Relaxed structures from a DFT study of Ge on Al's site next to Hf on Al's site in AlN (P63mc)

They can include metastable forms, forms that only their symmetry keeps from distorting, and reference structures, such as a clean host or a free molecule. Many lattices were held, and may come from another functional. Learned potentials proposed many of the starting structures, and made any amorphous part.

A supercell with the defect (78 Al, 1 Ge, 1 Hf and 80 N atoms, charge -1, net moment 1 μB), relaxed in HSE06:
160
Lattice="-12.4285 0 0 6.2142 -5.3817 9.9579 -1.5536 13.4542 0" pbc="T T T"
Al -12.406 1.744 0.039
Al -9.323 1.782 0.005
Al -10.869 4.472 0.011
Al -12.42 7.17 0.009
Al -9.332 7.183 0.005
Al -10.909 9.905 0.03
Al -7.784 9.874 0.008
Al -9.34 12.561 0.006
Al -6.236 12.556 0.004
Ge -12.561 12.48 0.08
N -1.69 -0.817 1.85
N -1.553 9.699 1.849
N -7.735 -0.904 1.902
N -4.677 -0.894 1.9
N -9.305 1.828 1.902
N -6.226 1.788 1.901
N -3.123 1.822 1.894
N 0.016 1.796 1.945
N -10.868 4.479 1.911
N -7.755 4.493 1.888
N -4.669 4.481 1.882
N -1.556 4.482 1.896
N -3.125 7.146 1.891
N 0.019 7.148 1.905
N -9.322 7.172 1.904
N -6.213 7.18 1.89
N -10.866 9.878 1.937
N -7.768 9.868 1.909
N -4.657 9.871 1.9
Hf -1.373 11.761 2.241
Al -7.782 0.886 2.507
Al -4.664 0.901 2.482
Al -1.579 0.936 2.502
Al -9.301 3.608 2.49
Al -6.212 3.581 2.474
Al -3.116 3.602 2.482
Al -0.007 3.601 2.504
Al -10.867 6.266 2.495
Al -7.761 6.281 2.473
Al -4.671 6.266 2.474
Al -1.557 6.276 2.477
Al -3.121 8.933 2.487
Al 0.021 8.931 2.505
Al -9.313 8.961 2.5
Al -6.21 8.972 2.481
Al -7.751 11.663 2.502
Al -4.688 11.668 2.5
Al -10.823 1.035 2.673
Al -10.734 11.637 2.672
N -10.592 -0.732 2.829
N -6.174 -1.79 4.4
N -3.103 -1.786 4.394
N -7.767 0.893 4.414
N -4.655 0.899 4.39
N -1.557 0.915 4.405
N -9.304 3.615 4.387
N -6.206 3.581 4.375
N -3.111 3.595 4.386
N -0.023 3.626 4.402
N -7.76 6.276 4.374
N -4.663 6.275 4.376
N -1.562 6.287 4.38
N 1.549 6.274 4.39
N -9.298 8.942 4.391
N -6.205 8.974 4.38
N -3.107 8.962 4.382
N 0.011 8.961 4.402
N -0.031 -1.814 4.463
N -9.157 -1.889 4.57
N 1.55 1.088 4.572
Al 1.618 -0.86 4.78
Al -4.64 -0.894 4.992
Al -1.541 -0.894 4.992
Al -9.288 1.842 5.048
Al -6.208 1.791 4.979
Al -3.112 1.803 4.987
Al -0.033 1.849 5.044
Al -7.752 4.484 4.957
Al -4.662 4.485 4.967
Al -1.57 4.504 4.984
Al 1.553 4.481 4.98
Al -9.32 7.162 4.959
Al -6.212 7.18 4.951
Al -3.112 7.179 4.966
Al -0.007 7.17 4.98
Al 1.583 9.813 5.041
Al -7.761 9.868 4.974
Al -4.648 9.873 4.967
Al -1.552 9.871 4.988
Al -7.703 -0.899 5.057
N 1.573 -0.889 6.828
N -7.762 4.46 6.844
N -9.343 7.178 6.846
N -6.23 7.168 6.842
N -6.21 -3.591 6.87
N -3.1 -3.588 6.864
N 0.002 -3.605 6.892
N 3.107 -3.623 6.927
N -7.724 -0.887 6.942
N -4.651 -0.901 6.893
N -1.562 -0.884 6.898
N -6.201 1.791 6.879
N -3.117 1.805 6.891
N -0.032 1.817 6.932
N 3.141 1.805 6.93
N -4.664 4.488 6.861
N -1.569 4.492 6.887
N 1.55 4.48 6.879
N -3.115 7.18 6.861
N -0.016 7.166 6.878
Al 0.027 -1.782 7.414
Al 3.105 -1.789 7.424
Al 1.554 0.889 7.42
Al -7.798 6.258 7.384
Al -4.672 6.287 7.431
Al -6.207 8.96 7.433
Al -6.192 -1.811 7.502
Al -3.098 -1.8 7.474
Al -7.748 0.902 7.502
Al -4.658 0.892 7.477
Al -1.567 0.902 7.488
Al -6.206 3.585 7.453
Al -3.121 3.599 7.482
Al -0.012 3.603 7.488
Al 3.107 3.593 7.476
Al -1.572 6.284 7.471
Al 1.541 6.277 7.456
Al -3.107 8.969 7.468
Al -0.007 8.958 7.485
Al 3.118 8.964 7.469
N -7.921 6.189 9.23
N -4.642 -4.499 9.315
N 0.001 -1.796 9.345
N 1.544 0.891 9.347
N -6.199 3.574 9.348
N -4.668 6.297 9.311
N 1.512 6.277 9.35
N -1.558 -4.487 9.372
N 1.547 -4.489 9.383
N 4.667 -4.472 9.36
N -6.197 -1.827 9.4
N -3.106 -1.805 9.373
N 3.108 -1.792 9.35
N -4.659 0.886 9.376
N -1.568 0.902 9.384
N 4.671 0.894 9.395
N -3.133 3.604 9.387
N -0.015 3.6 9.384
N 3.082 3.567 9.364
N -1.577 6.282 9.369
Al 3.105 -3.579 9.944
Al -1.547 -0.902 9.942
Al 1.552 -0.9 9.929
Al 4.665 -0.914 9.949
Al 0 1.794 9.94
Al 3.094 1.776 9.946
Al 4.659 4.427 9.915
Al 3.054 7.198 9.914
Al -0.007 -3.584 9.952
Al 1.548 4.49 9.955
